Simulation summary

Crystal	Symmetry	System	Theory	Remark	Result	observed
In3Ga2P5	Imm2, no. 44	-	revPBE	doubtful: it includes the strain energy of another functional's geometry	ΔE_f -0.31 eV atom⁻¹	-
Al3PAs2	Cm, no. 8	neutral phosphorus interstitial (P(i)), 36-atom cell, μ_i = μ_i(pure element)	PBE+D3	doubtful: it includes the strain energy of another functional's geometry	E_f 2.80 eV	-
ZrSnSe4	P2/m, no. 10	nanosheet, 2 ML	vdW-DF-cx	-	DOS within ~0.2 eV of E_F 0.237 states/eV per atom	-
Sc3AlGa4O12	R3, no. 146	-	SevenNet-l3i5 (machine-learned potential)	-	arithmetic mean of the Voigt and Reuss shear moduli 75.49 GPa; VRH-averaged elastic modulus E 199.7 GPa; highest Γ-point phonon frequency of the simulation cell 666.2 cm-1; mixing enthalpy with respect to R-3 AlGaO3 and R-3 ScGaO3 18.68 meV/atom; Poisson's ratio (Voigt–Reuss–Hill average) 0.323; polycrystalline longitudinal elastic wave velocity v_l 7.619 km/s	-
WMo3	Cmmm	-	PBEsol	-	mean atomic volume 15.5 Å³/atom	-
K2Sn2CTe(11-20) surface	P3m1, no. 156	t_film = 5.7 Å	PBEsol	-	⟨d_NN⟩ 2.631 Å; film thickness measured between the outermost atomic centers 6.083 Å; minimum nearest-neighbour distance 2.111 Å	-
Al4P3As(11-20) surface	R3m, no. 160	t_film = 7.9 Å	PET-MAD-S 1.6 (machine-learned potential)	-	E_surf 0.94 J/m2	-
ZnSnPAs(11-20) surface	R3m, no. 160	t_film = 8.3 Å	PBEsol	-	calculated band gap 0.34 eV	-
AlIn5Ga2Te3Se5	Pm, no. 6	-	LDA	doubtful: it includes the strain energy of another functional's geometry	mixing enthalpy with respect to Pm In6Ga2Te3Se5 and Pm Al6Ga2Te3Se5 3.222 meV/atom	-
In2Ga2AlAs5	R3m, no. 160	neutral aluminum on the arsenic site (Al(As)) (next to 1 Al and 3 In), 40 atoms per supercell	PBE	doubtful	M_tot per cell 0.203 μ_B; maximum local spin moment 0.017 μ_B	-
TiTaGe2Si2(1 1 0) surface	F222, no. 22	t_film = 6.3 Å	r2SCAN	-	⟨d_NN⟩ 2.463 Å; film thickness measured between the outermost atomic centers 6.003 Å; minimum nearest-neighbour distance 2.421 Å	-
ZnSnS2	R3m, no. 160	nanosheet, 1-layer-thick film	LDA	doubtful	EA 4.47 eV	-
Co2IrPtNi4Si8	Pm	-	PBEsol	-	DOS within ~0.4 eV of E_F 0.318 states/eV per atom	-
HfSn3S8	P2/m, no. 10	arsenic at the sulfur position (As(S)) (site 2 of 4), As doping level: 6.25%	vdW-DF2	doubtful	M_tot per cell 0.226 μ_B; maximum local spin moment 0.090 μ_B	-
ThCo2Si2	I4/mmm, no. 139	-	PBEsol	-	DOS within ~0.2 eV of E_F 0.748 states/eV per atom; spin polarization ratio near the Fermi energy 31.90 %; arithmetic mean of the Voigt and Reuss shear moduli 83.30 GPa; VRH-averaged elastic modulus E 213.7 GPa; elastic stiffness constant C11 260.6 GPa; elastic stiffness constant C12 90.15 GPa	-
CoNiAl2	Imm2, no. 44	-	PBE	-	DOS within ~0.4 eV of E_F 0.550 states/eV per atom; spin polarization ratio near the Fermi energy -1.02 %; maximum local spin moment 0.471 μ_B	-
BaCu2Ga(11-20) surface	R-3m, no. 166	t_film = 8.7 Å	PBE	-	work function Φ 3.04 eV	-
ScIn2AlN4	Cm, no. 8	-	PBE	doubtful	hole effective mass (harmonic mean over directions) 1.206 mₑ	-
TaC	P63/mmc	(11-20) surface, 5.6 Å film	PBE	-	E_surf 2.36 J/m2	TaC (phase not stated): mean surface energy = 1.29 J/m² (1373 K)
wurtzite ZnS	P63mc, no. 186	-	LDA	-	ΔE_f -0.94 eV atom⁻¹	ZnS (zinc blende, F-43m): formation enthalpy = -203 kJ/mol (298 K)
LiOsO3	R-3c	(11-20) surface, 7.6 Å film	MACE-MPA-0 (machine-learned potential)	-	E_surf 1.26 J/m2	-
HfWO4(0 1 0) surface	Cmmm, no. 65	t_film = 13.9 Å	r²SCAN+rVV10	-	work function Φ 3.26 eV	-
GaAl2P3(11-20) surface	P3m1, no. 156	t_film = 7.8 Å	WC	-	ionization potential (IP) 5.63 eV	-
InGaMgO4	R3m, no. 160	-	HSE06	-	calculated largest energy gap near the Fermi level 3.755 eV; calculated energy gap between occupied and unoccupied states 3.755 eV	-